Task: estimate the HSE06-D3(BJ)//r²SCAN+rVV10 result for dichlorodimethylsilane adsorbed on amorphous SiO$_2$ with 4.1 OH/nm² (lateral cell area: 1.45 nm²) (remark: not checked against measurements; one patch of a glass that a learned potential made; the slab has a lower form).
Answer: adsorption energy for molecular (undissociated) adsorption, negative if favorable -0.93 eV

Task: estimate the r²SCAN+rVV10 result for pentakis(dimethylamido)tantalum adsorbed on a full inhibitor layer of (dimethylamino)trimethylsilane (bound by SiMe3(NMe2) → SiC5H14N* + ½ H2; 2.0 per nm²), less one molecule per cell, on bare W(110) surface (lateral cell area: 1.48 nm²) (remark: not checked against measurements; its electronic state is in doubt).
Answer: adsorption energy for molecular (undissociated) adsorption, negative if favorable -1.33 eV

Q: What does optB88-vdW//r²SCAN+rVV10 give for H2 adsorbed on a full inhibitor layer of trimethoxy(propyl)silane (bound by Si(nPr)(OMe)3 → SiC6H15O3* + ½ H2; 1.9 per nm²) on bare Ru(0001) (1.57 nm² cell) (remark: r2SCAN+rVV10 missed its lab check on layers' densities and losses; the adsorbed molecule has a nearly broken bond; the reference surface relaxed to a lower form)?
A: The adsorption energy for molecular (undissociated) adsorption, negative if favorable is -0.16 eV.

Q: What does rev-vdW-DF2//r²SCAN+rVV10 give for TiCl4 adsorbed on a full inhibitor layer of acetic acid (bound by AcOH + NH2* → C2H3O2* + NH3; 4.3 per nm²), less one molecule per cell, on a-Si$_3$N$_4$ slab terminated by NH$_2$ (4.3 nm⁻²) and NH (4.3 nm⁻²) (lateral cell area: 1.16 nm²) (remark: not checked against measurements; one patch of a glass that a learned potential made; the slab has a lower form)?
A: The adsorption energy for molecular (undissociated) adsorption, negative if favorable is -1.14 eV.

Task: estimate the r²SCAN+rVV10 result for bis(cyclopentadienyl)dimethylhafnium adsorbed on amorphous HfO$_2$ with 6.7 OH/nm² (lateral cell area: 1.19 nm²) (remark: not checked against measurements; one patch of a glass that a learned potential made).
Answer: adsorption energy for molecular (undissociated) adsorption, negative if favorable -1.22 eV